Calculated properties

formula, symmetry, functional, remark, total magnetic moment per atom [μB per atom]
Na3Sn2NbN4, "P-3m1, #164", r2SCAN, -, 0.0
Ba3Ir4Pb4, "I-43m, #217", r2SCAN, -, 0.0
NaLaNiRuO6, "P21, #4", r2SCAN+U, -, 0.4
KV2O4, "Pmmn, #59", r2SCAN+U, the magnetic order is undecided, 0.4